underdense amorphous InGaZnO₄ of density 5.53 g/cm³, O atom (bonded to 1 In, 1 Ga and 1 Zn; 2.66 Å from the defect) at an O vacancy (charge +2; the missing O was bonded to 2 Ga and 1 Zn; nearest metals Ga at 1.8 Å, Zn at 2.0 Å, Ga at 2.1 Å, Ga at 3.3 Å and Ga at 3.7 Å) by HSE06 on r²SCAN geometries (remark: such values missed their lab check; a learned potential made the glass) -> ¹⁷O quadrupolar coupling constant C_Q -4.89 MHz